Computed values

[hybrid DFT (HSE06)] wurtzite GaN, Ca atom occupying a Ga lattice site (CaGa), charge 0, spin 1/2, about Cs symmetry, nucleus: Ga with 4 N at 1.94 to 1.96 Å, 3.4 Å from the atom with the most spin, mean of 2 alike (remark: the isotropic part lacks core polarization): principal value of A(⁶⁹Ga) closest to zero = -4.46 MHz, intermediate-magnitude principal value of the ⁶⁹Ga hyperfine tensor = -5.53 MHz, gallium-69 hyperfine parameter along the principal axis of strongest coupling = -6.02 MHz
[HSE06 ΔSCF on r2SCAN+rVV10 geometries] Si(100)-(2×1) with the dangling bond of every dimer atom saturated by one Cl, O atom (in C4H11O3P; bonded to P, and to Si of the surface) of reacted BuPO3H2 (bonded to the surface, from which Cl came loose), θ = 0.42 nm⁻² (remark: its lab check passed, but had no case like this; other products may be lower): O 1s binding energy (referenced to the vacuum level of the adsorbate-free surface, calibrated to one measured line) = 538.54 eV